First-principles data

α-cristobalite SiO2(101) with 4.9 single silanols per nm², band of the Hf-O stretch of OH bonded to Hf (the 3rd highest in wavenumber of 3 such; 2 modes per cell) at the reacting site after the step O-HfCl(OH)2* + H2O → O-Hf(OH)3* + HCl (earlier: HfCl4 binds at O-H and loses Cl as HCl, then H2O replaces the grafted group's Cl with OH, releasing HCl (twice)), 1.6 nm² cell by rev-vdW-DF2 (remark: the product may have lower forms) → mean length of the stretching bonds 2.029 Å